Simulation summary

Calculations on AlB2P2As (Imm2) with PBEsol yield a unit-cell edge length a of 3.413 angstrom, a cell parameter along the b axis of 3.436 angstrom and a cell length c of 15.26 angstrom.

In experiments on LiI (Fm-3m), the ionisation energy is 7.3 eV (photoemission threshold). Calculations on the (110) surface of LiI (Fm-3m) (4.2 Å film) with PBEsol yield an ionization energy of 6.0 eV.

With PET-OMat-S (machine-learned potential), we obtain for neutral antisite Pt on the Ni sublattice in L10 PtNi (P4/mmm) (32-site supercell, μ_Pt at the Pt-rich limit) a formation energy of 0.1 eV.

With vdW-DF-C09, we obtain for a Zn-on-Li substitution in CuAu-type BiLi (Zn doping level: 6.25%) (remark: doubtful: differences from other cells or methods may come from unequal k-meshes, smearings or other settings) a density of states N(E) averaged over approximately E_F ± 0.4 eV of 0.337 states/eV per atom.

Calculations on the (010) surface of In2GaAlAs4 (Cm) (4.2 Å film) with PBE yield a mean nearest-neighbour distance of 2.485 angstrom, a film thickness (nucleus to nucleus) of 2.886 angstrom and a minimum atomic pair distance r_min of 2.425 angstrom.

Calculations on a neutral Te vacancy in Hg2SeTe (R3m) (28-atom cell, from the pure elements) with PBE+D3 yield a formation energy of 1.5 eV.

Calculations on ZrHf2Se6 (C2/m) with PBE+D3(BJ) yield a unit-cell edge length a of 13.75 angstrom, a cell parameter along the b axis of 3.725 angstrom and a cell length c of 8.859 angstrom.

With optB88-vdW, we obtain for Mo2SSe3 (P3m1) a calculated maximum bandgap in the neighbourhood of the Fermi energy of 0.658 eV and a calculated HOMO-LUMO energy gap ΔE_HL of 0.658 eV.

With PET-OMAD-S (machine-learned potential), we obtain for Li2AgNaS2 (P-4m2) a volume of 18 Å³ per atom.

With PBE, we obtain for a neutral Zn vacancy (site 2 of 2) in ZnMgTe2 (P3m1) (cell size N_atoms = 32) a mean outward NN displacement Δr around the defect of -0.065 angstrom and a maximum atomic displacement in the host lattice of 0.295 angstrom.

Calculations on a Sb-on-Si substitution (site 1 of 3) in 6H-carborundum (P63mc) (Sb doping level: 16.7%) with PBE0@PBE yield a calculated HOMO-LUMO energy gap ΔE_HL of 1.845 eV, a net magnetic moment of the simulation cell (spin only) of 1 μB and a maximum local spin moment of 0.235 μB.

Calculations on Zr3Hf (P63/mmc) with LDA yield a density of states N(E) averaged over approximately E_F ± 0.2 eV of 0.960 states/eV per atom.

Calculations on CuAgCo (I4mm) with EAM (force field) yield a volume of 14 Å³ per atom.

Calculations on MoWNb (P3m1) with PBEsol yield a volume of 16 Å³ per atom.

With r²SCAN+D3(BJ), we obtain for a two-dimensional structure of β-anhydrous magnesium chloride (3 ML) an ionization energy of 8.5 eV.

Calculations on a Si-on-In substitution in rh-diindium trioxide (1/12 substitution) with PBE yield a unit-cell edge length a of 5.519 angstrom, a cell length c of 14.67 angstrom, a mean distance between the dopant and its 6 nearest neighbours of 1.884 angstrom and a volume change per atom of -2.616 %.

With r2SCAN, we obtain for the SnSiGe2 (110) surface (I-42d) (6.3 Å slab, dangling bonds saturated with H) a distance between the slab's top and bottom atomic planes, not counting H of 4.288 angstrom and a minimum interatomic distance excluding H atoms of 2.377 angstrom.

With HSE06@PBE, we obtain for ZnCdTe2 (P3m1) a calculated direct gap E_g,dir of 1.461 eV.

As measured, bulk In2S3 (β, I41/amd) has a smallest direct gap of 2.03 eV (300 K, optical). With HSE06, we obtain for the (11-20) surface of diindium trisulfide (In2S3) (R-3) (12.9 Å slab) a calculated direct gap E_g,dir of 2.053 eV.

Calculations on a neutral Li vacancy (12-fold site) in Li15Si4 (I-43d) (38-site supercell, μ_Li at the Li-rich limit) with PBE (remark: doubtful: it includes the strain energy of another functional's geometry) yield a formation energy of 1.5 eV.

With rSCAN, we obtain for neutral antisite Ag on the Cu sublattice in AlNiCuAg (F-43m) (32-atom supercell, referenced to the pure elements) (remark: doubtful: it includes the strain energy of another functional's geometry) a formation energy of 0.3 eV.

With PBEsol, we obtain for the (11-20) surface of alpha-GeTe (R3m) (10.4 Å film) a mean nearest-neighbour distance of 2.722 angstrom, a film thickness (nucleus to nucleus) of 8.240 angstrom and a minimum atomic pair distance r_min of 2.632 angstrom.

With revPBE, we obtain for a P-on-N substitution in wurtzite boron nitride (1/24 substitution) (remark: doubtful: it includes the strain energy of another functional's geometry) a ΔE_sub of 6.5 eV.

Calculations on K2TaNbO6 (Fm-3m) with PBEsol yield an excess enthalpy over a mechanical mixture of Pm-3m KNbO3 and Pm-3m KTaO3 of 0.390 meV/atom.

Calculations on GdVO4 (I41/amd) with PBE yield a heat of formation of -3.0 eV per atom.

With MS2, we obtain for neutral antisite Li on the Pd sublattice in AlPdLi2 (F-43m) (cell size N_atoms = 32) (remark: doubtful) a density of states N(E) averaged over approximately E_F ± 0.4 eV of 0.360 states/eV per atom.

Calculations on dicesium tin hexaiodide double perovskite with PBE+D3 (remark: doubtful: it includes the strain energy of another functional's geometry) yield a heat of formation of -1.3 eV per atom.

With PBEsol, we obtain for a neutral Mg vacancy (6-fold site) in Mg3H2Cl4 (I4/mmm) (cell size N_atoms = 36) (remark: doubtful) a maximum local spin moment of 0.651 μB.

With PBEsol, we obtain for the Rb3Cs (110) surface (Fm-3m) (8.0 Å slab) a calculated band gap of 0.0 eV.

Calculations on a two-dimensional structure of AlGaO3 (R3m) (1 layer thick) with LDA (remark: doubtful) yield a conduction band minimum below the vacuum level of 7.4 eV.

Calculations on a two-dimensional structure of aluminium trichloride (AlCl3) (C2/m) (2 ML) with PBE+D3(BJ) yield a conduction band minimum below the vacuum level of 2.5 eV.

With PBE, we obtain for a W-on-Ti substitution in vacancy-ordered double perovskite rubidium hexachlorotitanate(IV) (1/4 substitution) a unit-cell edge length a of 10.24 angstrom, a mean distance between the dopant and its 6 nearest neighbours of 2.388 angstrom and a volume change per atom of 0.159 %.